DFT results

Formula & Space group & System & Method & Result \\
\hline
Sb2Se & P-3m1 & (0001) surface, ending in Se over Sb & r²SCAN+rVV10 & vacuum work function 4.81 eV \\
Sr2Sc2(B2O5)(BO3)2 & P-1 & Eu on Sr's site & HSE06 & (+/0) CTL above the VBM 2.90 eV; (+/0) CTL below the CBM 3.57 eV \\
monoclinic Hf$_{3}$O$_{3}$N$_{2}$ & No. 8 & native N interstitial & r²SCAN with HSE06 band edges & unpaired-electron count n$_{unp}$ at a net charge of +3 0.00; unpaired-electron count n$_{unp}$ at a net charge of +1 0.00; unpaired-electron count n$_{unp}$ at a net charge of 0 1; unpaired-electron count n$_{unp}$ at a net charge of -1 0.00; unpaired-electron count n$_{unp}$ at a net charge of -3 0.00 \\
orthorhombic Pt$_{3}$Ta (010) surface & No. 59 & top layer TaPt, then 2 Pt & r2SCAN & vacuum work function 4.18 eV \\